Computed values

We ran PBEsol + Landauer transport on Σ11 (113)[1-10] symmetric tilt grain boundary of CaF2-structured CoSi2 with substitutional Mn on Co sites (solute coverage 2.13 atoms/nm²) (remark: the same calculation in r2SCAN missed its lab check on pure metals' clean boundaries; the functionals differ widely on the added resistance; what a magnetic solute adds depends strongly on the functional; the functionals differ on the solute's moment; may not be converged) and found that its specific resistance of one spin channel alone (spin up) is 4.20 fΩ m² and its specific resistance of one spin channel alone (spin down) is 3.70 fΩ m².